OH⁻-induced Ge–Ge cleavage of Ge(GeH3)F2-GeH3 in water (cluster model for Ge), 3 further explicit waters, etchant at 1 mol/L, associative path by ωB97M-V/C-PCM//B3LYP-D4 (remark: this method missed its lab check; no saddle was found, so a constrained structure stands in for it; in ωB97M-V/SMD it lies below a neighboring minimum, so is no barrier from that side) → activation free energy from the separated reactants to the first transition state (Ge–O bond formation) at 25 °C 29.5 kJ mol⁻¹
(2×1)-reconstructed Ge(100) surface with each dimer atom capped by one H, Hf atom (in C9H24HfN3; bonded to 3 N, and to Ge of the surface) of the adsorbed product of the step Ge-H* + Hf(NEtMe)4 → Ge-Hf(NEtMe)3* + HNEtMe, coverage 0.78 per nm² by HSE06 ΔSCF on r2SCAN+rVV10 geometries (remark: its lab check passed, but had no case like this; its calibration, in a metal, may not carry over; the product may have lower forms; less sure for a transition metal in a compound) → Hf 4f7/2 binding energy (referenced to the vacuum level of the adsorbate-free surface, calibrated to one measured line) 19.91 eV
monoclinic HfO2 [P21/c], interstitial C, charge +4, C1 symmetry, local vibrational mode: the highest of 4 by PBEsol at r2SCAN's lattice (remark: its lab check passed, but had no case like this; the structure may be metastable in r2SCAN) → vibrational frequency in the harmonic approximation 1080 cm-1
gas-phase reaction MoPhCl5 → MoCl5 + Ph by ωB97M(2)//PBE0-D3(BJ) (remark: not checked against measurements) → bond-breaking enthalpy at 298 K 96.4 kJ mol⁻¹
the reaction MoOCl3(g) + 3/2 H2(g) → Mo(s) + 1/2 O2(g) + 3 HCl(g) by optB88-vdW//rev-vdW-DF2 (remark: this method missed its lab check, putting depositions too far uphill) → reaction energy (electronic) 3.14 eV, thermodynamic driving force as ΔG of reaction at 200 °C, each gas at 1 bar 2.63 eV, thermodynamic driving force as ΔG of reaction at 300 °C, each gas at 1 bar 2.53 eV, thermodynamic driving force as ΔG of reaction at 400 °C, each gas at 1 bar 2.42 eV
freestanding ZrO2 membrane with (001) faces and 4 cation layers, derived from the polar oIII polymorph (Pca2_1), polar axis c, 1×2 cell, with 1 × (O²⁻ added on the positive face and O²⁻ taken off on the negative face) per 53 Å² cell by HSE06 on r2SCAN+rVV10 geometries (remark: not checked against measurements; it may have no barrier to the lower form; only metastable) → surface energy γ (mean of both faces) 1.76 J/m², energy above the bulk monoclinic (P21/c) polymorph 794.6 meV per cation, vacuum level (VL) offset of the +P face with respect to the −P face -0.89 eV
the gas-phase dissociative ionization e⁻ + Rh(acac)(C4H6) → Rh(C4H6)⁺ + acac + 2 e⁻, acac: acetylacetonato, ligand: butadiene by B2GP-PLYP-D3(BJ)//ωB97X-D3(BJ) (remark: not checked against measurements) → 0 K thermochemical threshold energy 10.71 eV
3R-MoS2 [R3m], interstitial Al by r2SCAN+rVV10 with HSE06 band edges (remark: a charge may not be stable; a lower state may be missing) → q_max (stable charge states) 3 e
gas-phase ligand exchange SiH2I2 + SiH2Cl2 → SiH2ClI + SiH2ClI by transition-state theory with Eckart tunneling on PW6B95-D3(BJ)//ωB97X-D3(BJ) (remark: not checked against measurements) → common logarithm of the high-pressure limiting rate coefficient in cm³ molecule⁻¹ s⁻¹ at 100 °C -34.2, common logarithm of the high-pressure limiting rate coefficient in cm³ molecule⁻¹ s⁻¹ at 200 °C -30.1, common logarithm of the high-pressure limiting rate coefficient in cm³ molecule⁻¹ s⁻¹ at 300 °C -27.4, common logarithm of the high-pressure limiting rate coefficient in cm³ molecule⁻¹ s⁻¹ at 400 °C -25.5
W adatom on a free-standing 1H-WSe2 monolayer with a V_Se2 column vacancy (top and bottom Se of the same column missing) by r2SCAN+rVV10 (remark: this method missed its lab check) → depth of the deepest binding site below the free-atom energy (positive if bound) 5.01 eV, energy at the top of the pass-through barrier, relative to the atom far from the sheet -3.16 eV, relative energy of the deepest site (zero: W atom in its bulk) 3.35 eV, energy at the through-sheet saddle point with respect to bulk tungsten 5.20 eV, energy at the most stable site relative to an adatom on the pristine sheet -3.83 eV, saddle-point energy for permeation through the sheet, relative to an adatom on the pristine sheet -1.98 eV
amorphous In-Zn oxide (In:Zn = 1:3), Zn atom (bonded to 4 O and 1 H; to 4 O without the defect; 1.83 Å from the defect) at interstitial H (charge -1; as H on metal; nearest metals Zn at 1.6 Å, Zn at 1.8 Å, Zn at 1.8 Å, Zn at 2.5 Å and Zn at 3.3 Å) by DFT (r2SCAN) (remark: such values missed their lab check; a learned potential made the glass; usually not the lowest form at this charge) → ⁶⁷Zn C_Q 10.3 MHz, asymmetry parameter of the nuclear quadrupole interaction 0.67
the aqueous cleavage of the Si-N bond of Si(OH)3-NH2 (a cluster model of silicon nitride) by water (helped by H2PO4⁻), 3 further explicit waters, etchant at 1 mol/L, associative path by ωB97M-V/SMD//B3LYP-D4 (remark: this method missed its lab check) → ΔG of the reactant complex vs. separated reactants (25 °C) 12.0 kJ mol⁻¹, G_rel of the 1st TS (Si–O formation with 2-fold H transfer, 25 °C, separated reactants as reference) 23.0 kJ mol⁻¹, ΔG_IM relative to the sum of the isolated reactants (adduct intermediate, T = 25 °C) -10.7 kJ mol⁻¹, free energy of the second transition state (Si–N bond breaking) relative to the isolated reactants at 25 °C 2.8 kJ mol⁻¹, G(product complex) − G(separated reactants) at 25 °C -52.7 kJ mol⁻¹